First-principles data

| compound | symmetry | functional | bulk modulus B [GPa] |
|---|---|---|---|
| Zr3FeCo8 | P-4m2, no. 115 | r²SCAN | 172 |
| Sc3AlO | Pm-3m, no. 221 | r²SCAN | 109 |
| MgMn2(PO4)2 | P-1, no. 2 | r2SCAN+U | 81 |
| Zr4ZnSi | P4/mcc, no. 124 | r²SCAN | 116 |
| perovskite GdGaO3 | - | r²SCAN | 196 |
| Er2CuCd | Fm-3m, no. 225 | r²SCAN | 71 |
| Li2PtH6 | Fm-3m, no. 225 | r²SCAN | 33 |
| AgBiOSe | P4/nmm, no. 129 | r²SCAN | 81 |
| Li5Ni2O2F5 | I4/mmm, no. 139 | r2SCAN+U | 109 |
| Rb2Au4Cd5 | Fmmm, no. 69 | r²SCAN | 31 |
| La2PSe | R-3m, no. 166 | r²SCAN | 74 |
| GeSi7O16 | P3_121, no. 152 | r²SCAN | 40 |
| CaVO2 | I4_1/amd, no. 141 | r²SCAN | 148 |
| SiTe | R3m, no. 160 | r2SCAN+rVV10 | 43 |
| Sn3Se4 | R-3m, no. 166 | r2SCAN+rVV10 | 39 |
| Ti2BC | Cmcm, no. 63 | r²SCAN | 226 |
| monoclinic MnSb2S4 | - | r2SCAN+rVV10 | 30 |
| MgHfO3 | R3c | r²SCAN | 172 |
| Co3Pt7 | C2/m | r²SCAN | 241 |
| TaSb3O7 | P-1, no. 2 | r2SCAN+rVV10 | 67 |
| β-NaFeO2-type LiInS2 | - | r2SCAN+rVV10 | 42 |
| CuGaTeS | Cc, no. 9 | r2SCAN+rVV10 | 71 |
| Hf4ZrN5 | I4/m, no. 87 | r²SCAN | 279 |
| PbNb5Se8 | C2/m, no. 12 | r²SCAN | 73 |
| Mg5Cd2In5 | C2/m | r²SCAN | 47 |
| Ba2PtGe3 | P6/mmm, no. 191 | r²SCAN | 56 |
| NaZn2InTe4 | I-42m, no. 121 | r2SCAN+rVV10 | 38 |
| Y2Pd2Al | C2/c | r²SCAN | 98 |
| Hf5TiC6 | C2/m | r²SCAN | 245 |
| CuSe3Br | Pmna | r2SCAN+rVV10 | 25 |
| PdGe2 | Pnnm, no. 58 | r2SCAN+rVV10 | 118 |
| Mo2O3 | R-3c, no. 167 | r2SCAN+U | 196 |